Calculated properties

| Crystal | Symmetry | System | Theory | Remark | Work function [eV] | experiment |
|---|---|---|---|---|---|---|
| (11-20)-oriented LiRh surface | P-6m2 | 3.9 Å film | PBEsol | - | 3.57 | - |
| (110)-oriented CuGaAl surface | F-43m | 12.2 Å film | PBEsol | - | 4.55 | - |
| Pt2GeSi | Pmn21 | (100) surface, 3.7 Å film | optB88-vdW | - | 5.05 | - |
| Bi2Te3 | - | Zn-on-Bi substitution in a sheet, 7.14% Zn | r²SCAN | - | 5.62 | - |
| (11-20)-oriented PtSeTe surface | P3m1 | 5.9 Å film | LDA | - | 5.35 | - |
| HfZr2TaS8 | - | neutral vacant S site (site 2 of 4) in a sheet, 24-atom cell | r²SCAN | - | 5.13 | - |
| (11-20)-oriented MnNiSeTe surface | P3m1 | 5.8 Å film | PBE | - | 4.93 | - |
| (001)-oriented Mn surface | Fm-3m | 14.0 Å film | PBE | doubtful | 4.68 | Mn (I-43m): work function 3.91 eV (thermionic) |
| (110)-oriented B1 InN surface | - | 8.2 Å film | PBE | - | 4.31 | - |
| (110)-oriented CoAgCu2 surface | P4/mmm | 7.6 Å film | PBE | - | 4.37 | - |
| (11-20)-oriented hcp Zn surface | - | 9.2 Å film | PBE+D4 | - | 4.20 | Zn (P63/mmc): work function 4.26 eV |
| (001)-oriented TaW2Mo surface | C2/c | 6.8 Å film | PBEsol | - | 4.78 | - |